* V_O + H near the interface of a-SiO₂ on a-InGaZnO₄ (model 2), depth in a-InGaZnO₄ = 3.2 Å, relative to interface 1: r²SCAN (remark: one site in one model; the defect moves or rebonds away from this site; an unsure charge correction; a lower structure may be missing; the passivant doesn't stay bonded at the defect; includes a wider rearrangement of the stack; not checked against measurements) binding energy (positive if bound) relative to interstitial H 5.0 Å into the amorphous InGaZnO4 (Fermi level at the VBM of amorphous InGaZnO4) 0.02 eV, binding energy (positive if bound) relative to interstitial H 5.0 Å into the amorphous InGaZnO4 (Fermi level at mid-gap of amorphous InGaZnO4) 0.02 eV, binding energy (positive if bound) relative to interstitial H 5.0 Å into the amorphous InGaZnO4 (Fermi level at the CBM of amorphous InGaZnO4) 0.02 eV
* OsAl (space group Pm-3m, cubic), Si_Os, element-rich limits at μ_i = μ_i(pure element) or where a vacancy formation energy reaches zero, other compounds neglected: PBEsol on r²SCAN geometries (remark: not checked against measurements) solution energy (Os-rich, Si from bulk Si) 0.52 eV, solution energy (Al-rich, Si from bulk Si) -0.19 eV
* m-HfO₂, In_Hf–Liᵢ pair, charge +1, spin 1/2, about C1 symmetry, nucleus: O with 3 Hf at 2.04 to 2.12 Å, 2.78 Å from the atom with the most spin: PBEsol on HSE06 geometries isotropic ¹⁷O hyperfine coupling a -3.22 MHz, axial ¹⁷O hyperfine coupling b (A∥ = a + 2b) -8.52 MHz, quadrupole coupling eQVzz/h of ¹⁷O 0.83 MHz, net spin on the atom (in its Voronoi cell) 0.053 electrons
* otherwise clean AlAs(110), reaction SiH3* → SiH2* + H* (decomposition of an adsorbed fragment; the group's H moves to a surface Al atom that is two bonds from its site, and its Si atom bonds to a surface As atom that is three or more bonds from its site) at two bonded surface atoms (Al-SiH3 and As-H), lateral cell size 1.36 nm²: transition-state theory on HSE06-D3(BJ)//r²SCAN+rVV10 (remark: r2SCAN+rVV10 missed its lab check on barriers) log10 of the rate constant of crossing the barrier in s⁻¹ (400 °C) 5.4, log10 of the rate constant of crossing the barrier in s⁻¹ (550 °C) 6.5, log10 of the rate constant of crossing the barrier in s⁻¹ (700 °C) 7.3
* Cl-covered Si(001)-2×1, reaction P(SiH3)3(g) + Cl* → P(SiH3)2* + SiH3Cl(g) (exchange with a surface group; the two bonds swap partners) at a surface Si atom, 2.36 nm² cell: transition-state theory on r²SCAN+rVV10 (remark: not checked against measurements) log10 of the rate constant of crossing the barrier in s⁻¹ (from the adsorbed state, 800 °C) 2.9
* a Ga vacancy near the interface of Al2O3 on As-terminated In0.5Ga0.5As(001), 5.4 Å into the In0.5Ga0.5As from interface 1, the upper As-terminated (001) face of In0.5Ga0.5As against Al2O3, at a site bonded to 4 As: HSE (remark: one site in one model; the defect moves or rebonds away from this site) net spin moment (charge state +2) 1 μB, shortest distance across the vacancy, As-As (charge state +2) 2.50 Å, largest Hirshfeld spin of one atom, on In (charge state +2) 0.23 μB
* amorphous In-Ga-Zn-O (In:Ga:Zn = 1:2:1), O atom (neighbours Ga at 1.85 Å (which has 4 O), Ga at 1.94 Å (5 O), In at 2.20 Å (6 O)), non-defective cell, melt-quench realization 6, spectrum broadened by 1 eV, photon energies calibrated using the experimental ZnO peak: r²SCAN with half a core hole (remark: such values missed their lab check; a learned potential made the glass) onset of the O K-edge absorption (where the cross-section reaches 0.25 Mb) 531.84 eV, centroid of the O K-edge absorption (over 528 to 548 eV) 539.03 eV, peak energy of the O K-edge absorption (1st of 3 peaks) 534.4 eV, peak energy of the O K-edge absorption (2nd of 3 peaks) 538.2 eV, peak energy of the O K-edge absorption (3rd of 3 peaks) 541.1 eV
* bare GaAs(110) surface, C atom (bonded to 3 H and Pt; C-Pt 2.03 Å) of intact adsorbed Pt(MeCp)Me3, adsorbate coverage of 0.74 per nm²: PBEsol ΔSCF on r²SCAN+rVV10 geometries (remark: its lab check passed, but had no case like this; partly dissociated, with a bond stretched by over 18%; less sure, as electrons probably drifted into a level that the hole pulls down) core-level C 1s binding energy (from the vacuum level of the adsorbate-free surface, calibrated to one measured line) 289.54 eV
* interstitial O near the interface of SiO₂ on the polar faces of 4H-SiC, 5.0 Å into the amorphous SiO2 from interface 2, the C face, (000-1), of 4H-SiC against SiO2, bonded to 2 Si at charge 0, bonded to 2 Si at charge -2, Fermi level at the VBM of 4H-SiC, against O2 molecules: r²SCAN (remark: one site in one model; includes a wider rearrangement of the stack; the defect moves or rebonds away from this site; not converged with the cell's size; its depth differs with its charge; not checked against measurements) formation energy (charge -2) 4.41 eV
* surface reaction Ir(CH₂CHCH₂)₃_ads → Ir(CH₂CHCH₂)₂_ads + CH₂CHCH₂_ads on Ir(111) with an O precoverage of 5.0 × 10¹⁴ atoms/cm², lateral cell area: 1.61 nm²: harmonic transition-state theory on RPBE//rev-vdW-DF2 (remark: DFT didn't follow the whole path; may be too fast, as any rise to the separated fragments isn't counted; the reactant is unbound in this method, so this means little) log10 of the forward rate constant in s⁻¹ (200 °C) 8.3, log10 of the forward rate constant in s⁻¹ (300 °C) 9.1, log10 of the forward rate constant in s⁻¹ (400 °C) 9.6
* hydrogen interstitial (H_i) in amorphous In-Hf oxide with In:Hf = 5:1: HSE (remark: a learned potential made the glass; not checked against measurements; the RPA puts such levels lower in energy; some of its traps are shallow in r2SCAN, and may ionise in a larger cell) standard deviation over samples of the transition level (+1/-1, between each charge's most stable site) 0.22 eV
* wurtzite AlN, vanadium-on-Al substitution, total magnetization (μB): 0 for q = +2, 1 for q = +1: HSE mass-weighted displacement ΔQ between the charge states (+2/+1) 0.86 amu^½ Å, largest displacement of an atom between the charge states (+2/+1) 0.08 Å
* bare InAs(110) surface, reaction MeOH → OMe* + H* (dissociative adsorption), lateral cell area of 1.57 nm²: transition-state theory on rev-vdW-DF2//r²SCAN+rVV10 (remark: r2SCAN+rVV10 missed its lab check on barriers) log10 of the rate of crossing the barrier in s⁻¹ (from the gas at 1 Torr, per free site, 100 °C) -5.9, log10 of the rate of crossing the barrier in s⁻¹ (from the gas at 1 Torr, per free site, 200 °C) -4.3, log10 of the rate of crossing the barrier in s⁻¹ (from the gas at 1 Torr, per free site, 300 °C) -3.2, log10 of the rate of crossing the barrier in s⁻¹ (from the gas at 1 Torr, per free site, 400 °C) -2.4, log10 of the rate constant of crossing the barrier in s⁻¹ (from the adsorbed state, 100 °C) -4.7, log10 of the rate constant of crossing the barrier in s⁻¹ (from the adsorbed state, 200 °C) -1.1
* aqueous TaO(OH)₂-OTaO(OH)₂ + H₂O₂ reaction (Ta–O cleaved, etchant O–O bond preserved, Ta₂O₅ cluster model), microsolvated by 3 extra waters, 1 mol/L etchant, metal binds the entering ligand first: r²SCAN-D4/SMD//B3LYP-D4 (remark: this method missed its lab check; includes the metal's uptake of water; the metal may hold too few waters; forms with a further bridge, which can be much lower, were left out) Gibbs energy of the fourth transition state relative to the separated reactants (Ta-O breaks and H transfer, 25 °C) -63.0 kJ/mol, Gibbs energy of the product complex relative to the separated reactants (25 °C) -79.6 kJ/mol
* bare amorphous InGaZnO₄, band of the symmetric Zn-O stretch of O bonded to Al and three Zn (mixed with the motion of the slab's own bonds; one mode per cell) at the reacting site before the step AlMe2* → AlMe* + Me* (earlier: AlMe3 monomer dissociates at its bond to Me), A_cell = 1.2 nm²: GGA-PBEsol (remark: one small patch, and a learned potential made the glass) mean length of the stretching bonds 1.985 Å
* Cu (space group Fm-3m, cubic), decohesion at a (100) layer of interstitial fluorine atoms, F areal density 3.92 nm⁻², i.e. 1 per 4 in-plane primitive cells, uncharged cell, interlayer spacing 1.79 Å at the cut: r²SCAN (remark: not checked against measurements) change in the rigid work of separation per F atom (from the pure crystal's) -2.42 eV, peak traction (in rigid separation) 14.1 GPa, relative change in the peak traction (from the pure crystal's) -40.2 %
* α-quartz SiO₂ (10-10) slab, vicinal silanol coverage 7.6 nm⁻², etch step (*O)SiF3 + HF(g) + NH3(g) → *OH + NH3(g) + SiF4(g) (HF breaking the last Si-O back bond, with NH3 as the proton's relay; once the site has reacted with 2 HF), 1.31 nm² slab model: rev-vdW-DF2//r²SCAN+rVV10 (remark: r2SCAN+rVV10 missed its lab check on barriers; a higher saddle may lie on the way) transition-state energy (relative to the separated reactants) -0.29 eV, reverse barrier (from the adsorbed products) 0.89 eV
* HfZrO4 (space group Pc), Y on Zr's site, polar orthorhombic phase, Hf and Zr in alternate (001) planes, charge +1, spin 1, about C1 symmetry, nucleus: O with 2 Zr at 2.07 to 2.15 Å and 1 Hf at 2.16 Å, 2.58 Å from the atom with the most spin: DD-PBE0 on HSE06 geometries (remark: a lower, rearranged state exists; the sign means little, as η is near 1) quadrupole coupling eQVzz/h of ¹⁷O 0.98 MHz
* amorphous In-Ga-Zn-O (In:Ga:Zn = 5:1:6), O atom (bonded to 4 In and 1 Zn; to 3 In and 1 Zn without the defect; 2.56 Å from the defect) at an O vacancy holding one H (charge +1; as H on metal; the missing O was bonded to 2 In and 2 Zn; nearest metals In at 1.8 Å, In at 2.1 Å, Zn at 2.4 Å, Zn at 2.7 Å and Zn at 2.9 Å): HSE06 on r²SCAN geometries (remark: such values missed their lab check; a learned potential made the glass; includes a lasting rearrangement of the glass) quadrupole coupling C_Q of ¹⁷O 1.47 MHz
* amorphous In-Ga-Zn-O (In:Ga:Zn = 3:1:1), O atom (bonded to 3 In and 1 Ga; 2.96 Å from the defect) at an O vacancy (charge 0; the missing O was bonded to 4 In; nearest metals In at 1.8 Å, In at 1.9 Å, In at 2.3 Å, In at 2.8 Å and Zn at 3.8 Å): LAK on r²SCAN geometries (remark: such values missed their lab check; a learned potential made the glass; the structure isn't a minimum in HSE06; includes a lasting rearrangement of the glass; the sign means little, as η is near 1) quadrupole coupling C_Q of ¹⁷O -2.87 MHz
* gas-phase protolysis Cu(P(CH3)3)(acac) + HCl → Cu(P(CH3)3)Cl + Hacac, Hacac: acetylacetone (enol), acac: acetylacetonate: transition-state theory with Eckart tunneling on r²SCAN-D4//ωB97X-D3(BJ) (remark: the same calculation in ωB97M-V missed its lab check on rates; overstated, as the saddle lies below the reactants) log10 of the rate constant in cm³ molecule⁻¹ s⁻¹ (100 °C, high-pressure limit) -10.7, log10 of the rate constant in cm³ molecule⁻¹ s⁻¹ (200 °C, high-pressure limit) -11.5, log10 of the rate constant in cm³ molecule⁻¹ s⁻¹ (300 °C, high-pressure limit) -11.9, log10 of the rate constant in cm³ molecule⁻¹ s⁻¹ (400 °C, high-pressure limit) -12.2
* Cl_O defect in a-In-Ga-Zn-O with a cation ratio of In:Ga:Zn = 4:2:3, O site, d(In–O) = 2.07, 2.10, 2.17 Å in the defect-free cell: r²SCAN (remark: a learned potential made the glass; not checked against measurements; one site in one model) Fermi level, counted upwards from the conduction band minimum, at which the ion takes two electrons and parts into a neutral O vacancy and a distant ion (charge +1) 0.98 eV
* SnF₄ bulk phase (space group I4/mmm), etch reaction SnF4(s) + HBr(g) → SnF3Br(g) + HF(g): HSE06-D3(BJ)//r²SCAN+rVV10 (remark: only r2SCAN+rVV10 has a lab check's verdict) overall reaction energy per atom removed 1.03 eV
* bond cleavage in BH₃* to yield BH₂* and H* on Mo(321) with an acetylacetonate adlayer of 1.8 ligands nm⁻², 1.67 nm² cell, acac: acetylacetonate: harmonic transition-state theory on RPBE//rev-vdW-DF2 (remark: the layer has a lower arrangement that the search missed; any barrier to entering the layer is left out) log10 of the reaction probability per collision from the gas (300 °C, if the layer doesn't block it) 0.0
* YAG (Y3Al5O12) (space group Ia-3d), K on Y's site: r²SCAN distance from the K atom to its nearest neighbour, O (charge -1) 2.48 Å, displacement of the K atom from the lattice site (charge -1) 0.01 Å
* ZrN (space group Fm-3m, cubic), randomly distributed substitutional F on N sites, 24% of N sites, equivalent to 12.0 per 100 total lattice sites: LDA on PBEsol geometries (remark: many defects may have changed form on relaxing) density of states at the Fermi level 0.38 states/(eV atom)
* manganese cluster (n = 6) on a bare NiAl(110) substrate, most favorable stacked or standing-up configuration: r²SCAN+rVV10 (remark: its magnetic state differs between methods) shortest Mn-Mn distance within the cluster 2.24 Å, shortest distance to a surface Al atom 2.43 Å, net Bader charge on the cluster 0.60 e, net Hirshfeld spin moment on the cluster 21.0 μB, adhesion energy against the free cluster frozen in this shape (positive if bound) 11.33 eV
* V_W near the h-BN/1L-WSe₂ interface, in monolayer WSe₂, 3.2 Å from interface 2, coordinated by 6 Se: HISS (remark: one site in one model; includes a wider rearrangement of the stack; not converged with the cell's size; the same calculation in HSE06 missed its lab check) transition level above valence band of monolayer WSe2 (+1/0) 0.03 eV
* ordered In₀.₂₅Al₀.₇₅P (space group P-43m, cubic), Ca_In, ordered alloy, at the chemical-potential limit that minimizes the defect formation energy, μ_Ca = -2.4 eV and μ_In = -0.52 eV referenced to the elements: r²SCAN with HSE06 band edges (remark: not converged with the cell's size; not checked against measurements) formation energy with Fermi level at valence band top (charge 0) 2.66 eV
* NbC (space group Fm-3m, cubic), migration of the Ag interstitial: HSE06 on r²SCAN geometries (remark: not checked against measurements; a hybrid on so coarse a k-mesh is unreliable in a metal) migration barrier (in all three dimensions) 3.35 eV
* a-GeSe₂, reaction Se-Se + CH3OH → Se-OCH3 + H-Se of one molecule with one Se-Se bond, at one 2.31 Å bond picked for a low product, with the attacked Se bonded to 1 Se and 1 Ge, and the leaving Se to 1 Se and 1 Ge at an angle of 108° to the bond: r²SCAN+rVV10 (remark: a learned potential made the glass; the highest of 2 saddles) zero-point correction to the transition-state energy (relative to the free gas and the empty glass) -0.08 eV
* CoSi₂ (space group Fm-3m, cubic), solute Be atoms, element-rich limits at μ_i = μ_i(pure element) or where a vacancy formation energy reaches zero, other compounds neglected: optB86b-vdW on r²SCAN geometries (remark: not checked against measurements) equilibrium activation energy of diffusion as an interstitial, from its most stable site (Co-rich) 2.61 eV, equilibrium activation energy of diffusion as an interstitial, from its most stable site (Si-rich) 2.81 eV